{"compound": "tetragonal LaNiBH", "space_group": "P4/nmm", "method": "DFT-r2SCAN", "formation energy [eV/atom]": -0.5}
{"compound": "triclinic Ca3Ta2O8 (calcium tantalum oxide)", "space_group": "P-1", "system": "(122) slab", "method": "DFT-r2SCAN", "surface energy [J/m2]": 0.9}
{"compound": "TiSi11N16", "space_group": "Pm", "system": "(100) surface", "method": "DFT-r2SCAN", "surface energy [J/m2]": 2.4}
{"compound": "trigonal MgHf2N2 (magnesium hafnium nitride)", "space_group": "P-3m1", "method": "DFT-r2SCAN", "formation energy [eV/atom]": -1.4}
{"compound": "triclinic Ra(NO3)2", "space_group": "P-1", "method": "DFT-HSE06", "computed least direct gap [eV]": 5.06}
{"compound": "triclinic InSe3 (indium selenide)", "space_group": "P1", "system": "(010) slab", "method": "r²SCAN+rVV10", "surface energy [J/m2]": 0.2}
{"compound": "tetragonal Sr2HfO4 (strontium hafnium oxide)", "space_group": "P42/ncm", "method": "DFT-HSE06", "computed band gap [eV]": 5.4}
{"compound": "rhombohedral BO", "space_group": "R-3m", "method": "rev-vdW-DF2", "formation energy [eV/atom]": -1.8}
{"compound": "ReCo3Ge5Te3", "space_group": "Pc", "system": "(10-1) surface, no spin", "method": "DFT-r2SCAN", "remark": "may be polar", "surface energy [J/m2]": 0.9}
{"compound": "monoclinic Mg25Al2O28 (magnesium aluminum oxide)", "space_group": "C2/m", "system": "(111) slab", "method": "DFT-r2SCAN", "surface energy [J/m2]": 1.4}
{"compound": "triclinic PdHf3V8O24 (palladium hafnium vanadium oxide)", "space_group": "P-1", "method": "DFT-HSE06", "volume [Å³/atom]": 14}
{"compound": "tetragonal PbSnF4 (lead tin fluoride)", "space_group": "P4/mmm", "method": "DFT-HSE06", "computed band gap [eV]": 4.4, "experimental value": "PbSnF4 (fluorite, Fm-3m): band gap = 3.5 eV (quenched to room temperature)"}
{"compound": "trigonal intermetallic Li7Pt2Bi3(0001) slab", "space_group": "P-3m1", "method": "DFT-r2SCAN", "adsorption energy of whole H2 in r2SCAN [eV]": -0.19}
{"compound": "hexagonal TiNiSi (titanium nickel silicide)", "space_group": "P-62m", "method": "DFT-r2SCAN", "density [g/cm³]": 5.76, "energy above competing phases [meV/atom]": 42, "cohesive energy [eV/atom]": 5.49, "states at Fermi level [per eV per atom]": 0.49}
{"compound": "triclinic Cu3(BO3)2", "space_group": "P-1", "method": "r²SCAN+U+rVV10", "shear modulus [GPa]": 39, "Young's modulus [GPa]": 104}
{"compound": "triclinic Ni8CrGe7Te8O48", "space_group": "P1", "method": "r²SCAN+U", "formation energy [eV/atom]": -1.4}